When a (100) slab of YZnSn2 [P4/nmm] (4.3 Å film) is calculated with r2SCAN, the ⟨dNN⟩ is 2.769 Å, the height difference between the highest and lowest nuclei in the film is 3.140 Å and the minimum distance between any two atoms is 2.610 Å.